DFT results

With r2SCAN+rVV10, we obtain for cubic Ti$_3$AlN (100) grown on tetragonal SnO$_2$ (100), coincidence cell 3 (remark: this method failed a lab check: work of separation) a work of separation of 3.86 J/m².
Calculations on cubic LiF (100) grown on hexagonal WSe$_2$ (0001) with r2SCAN+rVV10 yield a work of separation of 0.300 J/m², a shortest distance across of 3.07 Å and an interface dipole of -0.109 eV.
Calculations on KBeAs (#62) with r²SCAN yield a volume of 24.4 Å³/atom.
With r2SCAN+rVV10, we obtain for P63/mmc Pt2B(10-10) on F-43m BeS(110) (remark: this method failed a lab check: work of separation) a work of separation of 1.09 J/m².
With r2SCAN+rVV10 with HSE06 band edges, we obtain for cubic LiF (100) covered by W (100) (Im$\bar{3}$m) (remark: this method failed a lab check: a barrier's change between two metals on one substrate) an electron barrier of 4.39 eV and a hole barrier of 7.46 eV.
With r2SCAN+rVV10, we obtain for cubic Ag (100) grown on hexagonal BeO (11$\bar{2}$0), coincidence cell 2 a shortest distance across of 2.78 Å and an interface dipole of 0.742 eV.
With r2SCAN+rVV10, we obtain for cubic SrTiO$_3$ (110) grown on cubic AlAs (110) a work of separation of 1.70 J/m², a shortest distance across of 1.81 Å and an interface dipole of -1.94 eV.
Calculations on the interface between amorphous Si$_{0.5}$Y$_{0.5}$O$_{1.27}$N$_{0.32}$ and 4H-SiC with r2SCAN with hybrid band edges (remark: a learned potential made the glass; this method failed a lab check: barrier for electrons) yield an electron barrier of 1.45 eV.
With r2SCAN+rVV10, we obtain for tetragonal NbAs (001) grown on cubic ZnS (100) a shortest distance across of 2.34 Å and an interface dipole of -2.38 eV.
With r2SCAN+rVV10 with HSE06 band edges, we obtain for cubic NaCl (100) deposited on trigonal Mg$_3$Sb$_2$ (0001) a valence offset (film less substrate) of -4.89 eV and a conduction offset (film less substrate) of 1.28 eV.
With r2SCAN+rVV10, we obtain for Fm-3m Au(111) on P63/mmc LiNbO2(0001) a shortest distance across of 2.80 Å and an interface dipole of 3.66 eV.
With r2SCAN+rVV10 with HSE06 band edges, we obtain for TiO$_2$ (112) (I4$_1$/amd) deposited on cubic ZnSe (110) a valence offset (film less substrate) of -2.73 eV and a conduction offset (film less substrate) of -1.47 eV.
Calculations on Mg$_2$HfN$_2$ (#164) with vdW-DF-cx yield an energy of formation of -1.21 eV/atom.
Calculations on CsBeP (#194) with r²SCAN yield a net moment of 0.00 μB/atom.
Calculations on tetragonal In (110) grown on orthorhombic Sr$_3$SiO (010), coincidence cell 2 with r2SCAN+rVV10 (remark: this method failed a lab check: work of separation) yield a work of separation of 1.33 J/m².
With a dielectric-dependent hybrid with spin–orbit coupling, we obtain for a PbTiO$_3$/NaTa$_{0.25}$Sb$_{0.75}$O$_3$ heterostructure (substrate: GdScO$_3$(001)) a hole barrier from the first layer into the second of 1.68 eV, a calculated first layer's gap of 2.42 eV and a calculated second layer's gap of 3.91 eV.